First-principles data

[r2SCAN+D3(BJ)-ATM] K6OPo2 (space group P-3m1, trigonal): lowest optical phonon at the zone centre (negative if imaginary) = 49.95 cm⁻¹, mean electronic relative permittivity = 4.037, long-wavelength refractive index (mean over directions) = 2.009
[DFT-PBEsol] In3Ga3As4Sb2 (space group P3m1): lowest optical phonon at the zone centre (negative if imaginary) = 25.48 cm⁻¹
[AM05] Mg2LaAs2 (space group P-3m1, trigonal): lowest optical phonon at the zone centre (negative if imaginary) = 118.0 cm⁻¹
[r2SCAN+D3(BJ)-ATM] ZnBi2TiO6 (space group R3, rhombohedral): lowest optical phonon at the zone centre (negative if imaginary) = 84.89 cm⁻¹, mean electronic relative permittivity = 6.111, long-wavelength refractive index (mean over directions) = 2.472, birefringence (extraordinary less ordinary index) = -0.140
[GFN1-xTB (tight binding)] cubic BAs (space group F-43m), +1% biaxial strain in the (110) plane: lowest optical phonon at the zone centre (negative if imaginary) = 681.1 cm⁻¹
[DFT-PBEsol] Cu4TiTe4 (space group I-42m, tetragonal), +0.75% axial strain in the [110] direction: lowest optical phonon at the zone centre (negative if imaginary) = 61.81 cm⁻¹
[PET-OMAD-S (machine-learned potential)] TaWGeSi3 (space group P4mm, tetragonal): lowest optical phonon at the zone centre (negative if imaginary) = 120.6 cm⁻¹
[DFT-r2SCAN] D019 WCo3, biaxial ε_∥ = +3%, (10-10) plane: lowest optical phonon at the zone centre (negative if imaginary) = 79.97 cm⁻¹
[DFT-PBEsol] ordered In0.8Al0.2Sb0.6P0.4 (space group Cm, monoclinic), biaxial ε_∥ = +1%, (001) plane: lowest optical phonon at the zone centre (negative if imaginary) = 38.42 cm⁻¹
[DFT-PBEsol] PdAu7 (space group Fm-3m, cubic): lowest optical phonon at the zone centre (negative if imaginary) = 61.52 cm⁻¹, electron-phonon coupling constant λ = 0.150, electrons' mean free path at 300 K = 35.14 nm
[DFT-HSE06] SnGeSi (space group P-3m1, trigonal), [11-20]–[1-100] shear strain: +3.6%: lowest optical phonon at the zone centre (negative if imaginary) = 44.28 cm⁻¹
[DFT-PBEsol] tetrarooseveltite (BiAsO4), biaxial ε_∥ = -1.5%, (110) plane: lowest optical phonon at the zone centre (negative if imaginary) = 80.58 cm⁻¹, mean electronic relative permittivity = 5.533, long-wavelength refractive index (mean over directions) = 2.352; vs observed: unstrained BiAsO4 (β, I41/a): refractive index = 2.2 (at 589 nm, only one index listed)
[DFT-PBEsol] BaCu2Sb2 (space group P4/nmm, tetragonal): lowest optical phonon at the zone centre (negative if imaginary) = 22.50 cm⁻¹
[HISS] ordered Ge0.5Si2.5C (space group Pmm2, orthorhombic), +2.4% axial strain in the [100] direction: lowest optical phonon at the zone centre (negative if imaginary) = 117.3 cm⁻¹
[DFT-PBEsol] GdVO4 (space group P4/nbm, tetragonal), -3% axial strain in the [110] direction: lowest optical phonon at the zone centre (negative if imaginary) = 103.8 cm⁻¹
[DFT-PBEsol] W2Nb (space group Cmcm, orthorhombic), biaxial ε_∥ = -1.2%, (100) plane: lowest optical phonon at the zone centre (negative if imaginary) = 124.6 cm⁻¹